Simulation summary

- perovskite BaTiO$_3$ with 5 Ba replaced by Ca in a supercell of 8 formula units, Pmm2 structure, single quasi-random cell, no applied stress, pseudo-cubic axes a, b, c from shortest to longest: PBEsol on r2SCAN+rVV10 geometries (remark: not checked against measurements) ⟨Z*$_{aa}$⟩ of Ba 2.65 e, ⟨Z*$_{bb}$⟩ of Ba 2.70 e, mean Ba Born charge Z* parallel to the c axis 2.96 e, ⟨Z*$_{aa}$⟩ of Ca 2.56 e, ⟨Z*$_{bb}$⟩ of Ca 2.56 e, mean Ca Born charge Z* parallel to the c axis 2.57 e
- Si$_{0.5}$Ge$_{0.5}$(100) fully covered by OH–Si–Ge–H dimers, with the adsorbates on alternating sides of the row, etch step (*Ge)2(*GeH)Si(OH) + HCl(g) → (*Ge)2(*GeH)SiCl + H2O(g) (HCl replacing OH), Si center, neighbors before reaction O (1.66 Å), Ge (2.39 Å), Ge (2.39 Å) and Ge (2.46 Å), scission of the 1.66 Å bond, 1.22 nm² cell: r2SCAN+rVV10 (remark: its k-points omit Γ, so the gap may be too wide; one random arrangement of the alloy) lowest unoccupied energy level of the slab relative to vacuum after the reaction step and removal of any gaseous product -3.39 eV
- CH$_3$CCH$_2$N(CH$_3$)CH$_3$* fragmentation step giving N(CH$_3$)$_2$* + CH$_3$CCH$_2$* on a NiSi(111) slab with an Ni/Si mixed termination: RPBE//rev-vdW-DF2 intrinsic activation energy of the surface step, from the adsorbed reactant 0.87 eV
- transition state of the gas-phase reaction Si(CH3)3(NHSi(CH3)3) + cyclo[NHSiH2NHSiH2] → Si(CH3)3(cyclo[NSiH2NHSiH2]) + Si(CH3)3(NH2), singlet path; second reactant: a molecular model of a silazane ring of two Si; surface modeled: silicon nitride: ωB97X-D3(BJ) distance between the Si and N atoms of the bond being broken 1.89 angstrom, breaking-bond Si-N MBO 0.77, distance between the H and N atoms of the bond being broken 1.60 angstrom, breaking-bond H-N MBO 0.20, d(Si–N) of the forming bond 2.37 angstrom, BO_Mayer(Si–N) of the forming bond 0.39
- asymmetric 48.9° grain boundary (1 -4 0)/(-10 -2 7) (Σ51) in CsCl-type NiAl: r2SCAN meta-GGA V$_{xs}$/A 0.41 angstrom, minimum Al-Al distance 2.49 angstrom, minimum Al–Ni separation 2.27 angstrom, minimum Ni-Ni distance 2.31 angstrom
- clean a-HfO$_2$, ligand transfer O* + COF2 → O-COF* + F*, which hands F to a top Hf atom (originally bonded to 5 O), 1.19 nm² surface cell: r2SCAN+rVV10 (remark: one patch of a glass that a learned potential made) r(F-Hf) at the TS, bond formed 3.69 angstrom, r(C-O) at the TS, bond formed 1.38 angstrom, interatomic C-F distance in the activated complex (bond cleaved by the reaction) 1.46 angstrom, minimum possible magnitude of the TS imaginary frequency 41 cm⁻¹
- bond scission of adsorbed CH$_3$CH(CH$_3$)CH$_2$C(CH$_3$)CH$_3$ that gives CH$_3$CH(CH$_3$)CHC(CH$_3$)CH$_3$* and H* on ruthenium (0001): rev-vdW-DF2 (remark: not checked against measurements) ΔE$_{rxn}$ (species adsorbed separately) -0.57 eV
- Pd2Al3 (P-3m1), stoichiometric crystal: RPBE + transition-state theory with r2SCAN vibrations (remark: the same calculation in r2SCAN missed its lab check on diffusion in compounds; a lower path may exist) E$_a$(Pd, ⊥ c, 300 °C) for net transport, non-tracer 2.37 eV, log10 of the mass-transport (not tracer) diffusion coefficient of Pd in cm²/s at 100 °C in the basal plane -31.7, log10 of the mass-transport (not tracer) diffusion coefficient of Pd in cm²/s at 300 °C in the basal plane -20.6, log10 of the mass-transport (not tracer) diffusion coefficient of Pd in cm²/s at 400 °C in the basal plane -17.5